First-principles data

| Crystal | Symmetry | System | Method | Remark | Result |
|---|---|---|---|---|---|
| Au4Cu3In | C2/m | neutral Au on the In site, supercell size: 32 atoms | r²SCAN | doubtful | density of states within about 0.4 eV of the Fermi energy 0.306 states/eV per atom |
| Ta2CoNi5Al4 | I4/mmm | - | r²SCAN | - | density of states within about 0.4 eV of the Fermi energy 0.665 states/eV per atom; excess enthalpy over a mechanical mixture of P4/mmm TaCo3Al2 and P4/mmm TaNi3Al2 9.079 meV per atom |
| YZrCo2 | P4/mmm | - | r²SCAN | - | density of states within about 0.4 eV of the Fermi energy 0.475 states/eV per atom; spin polarisation in the vicinity of the Fermi level 35.54 %; highest spin magnetic moment among all atomic sites 1.371 μ_B |
| In5GaS8 | I-4 | neutral vacant S site (next to 1 Ga and 3 In), supercell size: 28 atoms | DFT-LDA | - | density of states within about 0.4 eV of the Fermi energy 0.179 states/eV per atom |
| Ti5TaAl6 | Cmmm | vanadium atom occupying a Ti lattice site (next to 8 Al, 1 Ta and 3 Ti), 1 out of 15 | r2SCAN+D3(BJ)-ATM | - | density of states within about 0.4 eV of the Fermi energy 0.689 states/eV per atom |
| ZrPd14Bi | P4/mmm | neutral vacant Pd site (site 5 of 5), supercell size: 32 atoms | GGA-PBEsol | - | density of states within about 0.4 eV of the Fermi energy 0.993 states/eV per atom |
| HfMn4Al | F-43m | neutral vacant Hf site, supercell size: 24 atoms | GGA-PBEsol | - | density of states within about 0.4 eV of the Fermi energy 1.299 states/eV per atom; spin polarisation in the vicinity of the Fermi level 11.64 %; highest spin magnetic moment among all atomic sites 0.618 μ_B |
| Sc3CoAl3Sn2 | P31m | neutral interstitial C, supercell size: 27 atoms | BEEF-vdW | - | density of states within about 0.4 eV of the Fermi energy 0.464 states/eV per atom |
| MoPt2SiGe2 | Pmc21 | neutral vacant Ge site (next to 2 Ge, 1 Mo and 5 Pt), supercell size: 24 atoms | optB88-vdW | - | density of states within about 0.4 eV of the Fermi energy 0.338 states/eV per atom |
| Zr5N5O2 | C2/m | - | MGGAC | - | density of states within about 0.4 eV of the Fermi energy 0.113 states/eV per atom |
| Pd5CuSe8 | I-4m2 | neutral interstitial C, supercell size: 28 atoms | AM05 | - | density of states within about 0.4 eV of the Fermi energy 0.487 states/eV per atom |
| Pt2Sn3 | R-3c | Pb substituting for Sn, 1 in 18 | optB86b-vdW | - | density of states within about 0.4 eV of the Fermi energy 0.438 states/eV per atom |